Computed values

| Compound | Method | Remark | Result |
|---|---|---|---|
| amorphous gallium germanium tungsten zinc oxide (Ga0.3Ge0.3W0.2Zn0.2O1.85) | r2SCAN with HSE06's shift | a learned potential made the glass | theoretical Tauc gap 4.24 eV; refractive index at 633 nm 1.826 |
| a-Sb-S-Te (40 at.% S and 19 at.% Te, balance Sb) | r²SCAN | a learned potential made the glass | static dielectric constant 33.6 |
| amorphous zinc silicon tungsten gallium oxide (Zn0.51Si0.23W0.2Ga0.06O1.66) | r2SCAN with HSE06's shift | a learned potential made the glass | theoretical Tauc gap 4.32 eV; refractive index at 633 nm 1.780 |
| amorphous silicon boron oxide (Si0.74B0.26O1.87) | r2SCAN with HSE06's shift | a learned potential made the glass | theoretical Tauc gap 8.02 eV; refractive index at 633 nm 1.467 |
| a-SiON (42 at.% Si, 5.8 at.% O and 52.2 at.% N) | r2SCAN+rVV10 | a learned potential made the glass | density 3.008 g/cm³; Young's modulus 249 GPa; mean coordination of the cations 4.02; mean bond length 1.733 Å; formation energy -1.22 eV/atom |
| a-SiBON (24.4 at.% Si, 13.2 at.% B, 49.9 at.% O and 12.5 at.% N) | r2SCAN+rVV10 | a learned potential made the glass | density 2.263 g/cm³; Young's modulus 79.1 GPa; mean coordination of the cations 3.61; mean bond length 1.576 Å; formation energy -2.40 eV/atom |
| amorphous zirconium bismuth lead titanium oxide (Zr0.5Bi0.25Pb0.15Ti0.1O1.725) | r2SCAN with HSE06's shift | a learned potential made the glass | theoretical Tauc gap 3.47 eV; refractive index at 633 nm 2.315 |
| amorphous niobium lanthanum aluminum oxide (Nb0.5La0.27Al0.23O2) | r²SCAN | a learned potential made the glass | static dielectric constant 18.0 |
| amorphous silicon phosphorus boron yttrium oxide (Si0.62P0.17B0.16Y0.05O1.98) | r²SCAN | a learned potential made the glass | static dielectric constant 4.26 |
| amorphous magnesium boron silicon oxide (Mg0.38B0.31Si0.31O1.465) | r2SCAN+rVV10 | a learned potential made the glass | density 2.562 g/cm³; Young's modulus 79.2 GPa; mean coordination of the cations 4.07; mean bond length 1.761 Å; formation energy -2.84 eV/atom |
| a-Se-As (5 at.% As, balance Se) | r²SCAN | a learned potential made the glass | static dielectric constant 7.95 |
| amorphous aluminum silicon lanthanum yttrium oxide (Al0.405Si0.265La0.22Y0.11O1.632) | a learned potential | - | density 3.898 g/cm³; number density 72.84 atoms/nm³; mean coordination of the cations 5.08 |
| a-Se-S-Sb-Ge (25.6 at.% S, 24 at.% Sb and 13.5 at.% Ge, balance Se) | r2SCAN+D3 | a learned potential made the glass | formation energy -0.220 eV/atom |
| a-Ge5SiSe4 | r2SCAN with HSE06's shift | a learned potential made the glass; this method failed a lab check: Tauc gap, between like materials | theoretical Tauc gap 0.764 eV |
| amorphous Ge36S50Te14 | r2SCAN with HSE06's shift | a learned potential made the glass | refractive index at 1550 nm 2.565 |
| a-Sb-S-Ge-Si (30 at.% S, 24 at.% Ge and 10 at.% Si, balance Sb) | r2SCAN with HSE06's shift | a learned potential made the glass | refractive index at 1550 nm 4.069 |
| a-HfScAlON (20.8 at.% Hf, 14.6 at.% Sc, 6.2 at.% Al, 29.2 at.% O and 29.2 at.% N) | r²SCAN | a learned potential made the glass | static dielectric constant 21.3 |
| a-S-Ge-Ga-Si (25 at.% Ge, 15 at.% Ga and 5 at.% Si, balance S) | a learned potential | - | density 3.248 g/cm³; number density 41.05 atoms/nm³; mean coordination 2.983 |
| amorphous Sb15Te85 | r2SCAN+D3 | a learned potential made the glass | theoretical gap without tail states 0.76 eV |
| a-As-Te-Sb (35 at.% Te and 25 at.% Sb, balance As) | r2SCAN with HSE06's shift | a learned potential made the glass | refractive index at 1550 nm 4.939 |
| amorphous Fe60Co20B12Ta8 | r²SCAN | a learned potential made the glass | density 8.856 g/cm³; mean coordination 12.3; mean bond length 2.540 Å; formation energy 0.0624 eV/atom |
| amorphous Si95Ti5 oxide | HSE06 | a learned potential made the glass | theoretical gap with tail states 5.72 eV |
| amorphous aluminum strontium tantalum silicon oxide (Al0.35Sr0.31Ta0.2Si0.14O1.615) | HSE06 | a learned potential made the glass | theoretical gap with tail states 5.41 eV |
| amorphous Zn50Ge29W16Hf5 oxide | r2SCAN with HSE06's shift | a learned potential made the glass | theoretical Tauc gap 3.96 eV; refractive index at 633 nm 1.916 |
| amorphous lanthanum hafnium niobium oxide (La0.36Hf0.35Nb0.29O1.965) | r²SCAN | a learned potential made the glass | static dielectric constant 21.4 |
| a-Se-Ge (9 at.% Ge, balance Se) | r2SCAN with HSE06's shift | a learned potential made the glass; this method failed a lab check: Tauc gap, between like materials | theoretical Tauc gap 1.56 eV |
| a-Sb-S-Se-As (22 at.% S, 16 at.% Se and 12 at.% As, balance Sb) | r2SCAN+rVV10 | a learned potential made the glass | density 5.118 g/cm³; Young's modulus 24.5 GPa; mean coordination 2.73; mean bond length 2.654 Å; formation energy -0.0612 eV/atom |
| Ni-W-B metallic glass (28 at.% W and 22 at.% B, balance Ni) | r²SCAN | a learned potential made the glass | density 12.53 g/cm³; mean coordination 11.9; mean bond length 2.487 Å; formation energy -0.00697 eV/atom |
| a-S-Te-Ge-Sb (26 at.% Te, 21 at.% Ge and 13 at.% Sb, balance S) | r²SCAN | a learned potential made the glass | static dielectric constant 17.1 |
| amorphous aluminum magnesium silicon oxide (Al0.5Mg0.36Si0.14O1.39) | a learned potential | - | density 2.802 g/cm³; number density 83.31 atoms/nm³; mean coordination of the cations 4.428 |
| amorphous Sb32Ge25Ga13Se30 | r2SCAN with HSE06's shift | a learned potential made the glass | refractive index at 1550 nm 4.600 |
| a-Te-S-Si (45 at.% S and 5 at.% Si, balance Te) | r2SCAN+rVV10 | a learned potential made the glass | density 4.251 g/cm³; Young's modulus 16.2 GPa; mean coordination 2.27; mean bond length 2.493 Å; formation energy 0.0203 eV/atom |